Calculated properties

hybrid DFT (HSE06) gives orthorhombic AlGa2Sr in #62 a calculated energy gap of 0.00 eV.
DFT-PBEsol gives a Zr_Nb center in tetragonal Mn2NbHf in #123 (sublattice concentration 1/8) a ΔE_sub of 0.36 eV.
DFT (LDA) gives a Ce_Zr center in B1 ZrN (sublattice concentration 1/16) (remark: doubtful: it includes the strain energy of another functional's geometry) a ΔE_sub of 1.16 eV.
DFT (r2SCAN) predicts that a (111)-oriented slab of Rh3Ti (roughly 13 Å in thickness, outermost Rh sites occupied by Zn) has a work function Φ of 4.74 eV.
DFT-PBEsol gives rhombohedral Ti2CaSrF12 in #166 a highest Gamma-point phonon wavenumber of the calculated cell of 627.1 1/cm.
PET-OMat-S (machine-learned potential) predicts that orthorhombic Ru2WV3 in #65 has a G_VRH of 106.4 GPa, a Young's modulus (Voigt–Reuss–Hill average) of 277.4 GPa, a Poisson's ratio (Voigt–Reuss–Hill average) of 0.304, a longitudinal acoustic velocity (polycrystalline average) of 5.940 km/s, a speed of sound (shear waves, polycrystal) of 3.153 km/s and a Debye temperature from elastic constants of 435.9 K.
hybrid DFT (HSE06) predicts that tetragonal GaSb in #136 has a calculated max. energy gap near E_F of 0.708 eV and a calculated E_LUMO − E_HOMO of 0.708 eV. Experiment gives GaSb (cubic, F-43m) a band gap of 0.7 eV (300 K).
DFT (r2SCAN) predicts that the (100) surface of MgZn2S2Te in Imm2 (4.0 Å film) has a calculated lowest direct band-gap energy E_dir of 2.530 eV.
r2SCAN+D3(BJ)+SOC predicts that an isolated sheet of monoclinic Ga4In2Te5Se in #8 (1 monolayer) (remark: doubtful) has a CBM depth below vacuum of 3.50 eV.
r2SCAN+rVV10 gives Ag substituting for Nb (site 1 of 2) in NbRh in Pmma (1 in 12) (remark: doubtful: it includes the strain energy of another functional's geometry) a ΔE_sub of 1.15 eV.
hybrid DFT (HSE06) gives trigonal Ti2Al2BaO8 in #147 a calculated max. energy gap near E_F of 6.566 eV and a calculated E_LUMO − E_HOMO of 6.566 eV.
HSE03 gives a Va_Mo⁰ center (site 5 of 7) in triclinic Mo13W2 in #2 (supercell size: 30 atoms) a density of electronic states g(E) within roughly 0.4 eV on either side of the Fermi level of 0.520 states/eV per atom.